cubic Nb₄Fe₄SbAs₃ [P4̄3m] was studied in GGA-PBEsol, where its vL (polycrystal) equals 6.270 km/s, its transverse sound velocity vt of the polycrystalline aggregate equals 3.411 km/s and its Debye temperature from elastic constants equals 454.9 K.

Within GGA-PBEsol, tetragonal ScAl₂N₃ [I4̄m2] (uniaxially strained by -0.5% along [110]) is found to have a vL (polycrystal) of 9.020 km/s, a transverse sound velocity vt of the polycrystalline aggregate of 4.548 km/s and a Debye temperature from elastic constants of 669.7 K.